DFT results

PBEsol predicts that Ca_Sc in Y2ScInN4 (R-3m) (on 1 of 4 sublattice sites) has a substitution energy of 3.01 eV.

PBE gives Sn substituting for Ti in LiSrTiH6 (F-43m) (1 in 4) (remark: doubtful: it includes the strain energy of another functional's geometry) a substitution energy of 0.80 eV.

PBEsol gives Au_Li in LiAl (I41/amd) (biaxial ε∥ = -0.75% on (001), doping level 1/16) a substitution energy of -0.43 eV.

r²SCAN gives Se_P in GaAl2PAs2 (Cm) (on 1 of 6 sublattice sites) (remark: doubtful) a substitution energy of 0.83 eV.

LDA predicts that Bi_Sn (site 2 of 2) in SnO2 (Cmmm) (biaxial ε∥ = +1% on (110), doping level 1/8) (remark: doubtful: it includes the strain energy of another functional's geometry) has a substitution energy of 2.58 eV.

PBEsol gives Sb substituting for Cd in CdIn2O4 (I41/amd) (1 in 4) (remark: doubtful) a substitution energy of 1.14 eV.

r²SCAN predicts that In_Al in MAX-phase Ti2AlN (on 1 of 8 sublattice sites) has a substitution energy of 0.44 eV.

PBE predicts that Al_Ga in InGaZnO4 (R3m) (on 1 of 4 sublattice sites) has a substitution energy of -2.79 eV.

WC predicts that Sb_Ca in cotunnite-type CaH2 (Pnma) (on 1 of 8 sublattice sites) (remark: doubtful: it includes the strain energy of another functional's geometry) has a substitution energy of 4.84 eV.

PBEsol predicts that As_Ge in GeSi4 (C2/m) (on 1 of 6 sublattice sites) has a substitution energy of 0.48 eV.

LAK predicts that In_Cd (4-fold site) in CdSc2O4 (R3m) (on 1 of 4 sublattice sites) (remark: doubtful: it includes the strain energy of another functional's geometry) has a substitution energy of 0.83 eV.

rev-vdW-DF2 gives Sb substituting for Si (site 1 of 4) in TiTaSi4 (C2) (1 in 20) (remark: doubtful: it includes the strain energy of another functional's geometry) a substitution energy of 2.34 eV.

SevenNet-0 (machine-learned potential) gives Hg_Cd in SrCdPI (Pmm2) (on 1 of 8 sublattice sites) a substitution energy of 0.06 eV.

PBEsol gives As_Te (next to 4 Zn) in MgZn2Te3 (P3m1) (on 1 of 12 sublattice sites) a substitution energy of 1.33 eV.

PBE gives Al_Sn in SnSi6C (P1) (on 1 of 4 sublattice sites) (remark: doubtful: it includes the strain energy of another functional's geometry) a substitution energy of -0.43 eV.

PBE predicts that Nb_Ti (site 2 of 2) in Ti2HfCN2 (Imm2) (on 1 of 10 sublattice sites) (remark: doubtful: it includes the strain energy of another functional's geometry) has a substitution energy of 1.07 eV.

PBEsol predicts that Ga substituting for Si (site 1 of 2) in HfZrSi2O8 (I-4) (1 in 4) (remark: doubtful: it includes the strain energy of another functional's geometry) has a substitution energy of 4.67 eV.

PET-OMAD-S (machine-learned potential) predicts that Ta_Zr in ZrNbF6 (Fm-3m) (on 1 of 4 sublattice sites) has a substitution energy of 3.71 eV.

PBEsol gives Cd_Na in NaIO2F2 (Cmcm) (on 1 of 4 sublattice sites) (remark: doubtful) a substitution energy of 3.19 eV.

PBE+D3(BJ) predicts that Fe_Mo in molybdenite (MoS2) (P63/mmc) (on 1 of 8 sublattice sites) has a substitution energy of 2.83 eV.

PBEsol gives Te_S in V5S4 (I4/m) (on 1 of 12 sublattice sites) a substitution energy of 2.24 eV.

PBE gives As_Si in SiC (R-3m) (on 1 of 14 sublattice sites) a substitution energy of 1.86 eV.

SevenNet-0 (machine-learned potential) predicts that Bi_V in WVS3Se (P3m1) (on 1 of 4 sublattice sites) (remark: doubtful: it includes the strain energy of another functional's geometry) has a substitution energy of 3.56 eV.

PET-OMat-S (machine-learned potential) gives Sc_Ti in HfTiO4 (Pmn21) (on 1 of 4 sublattice sites) a substitution energy of 1.42 eV.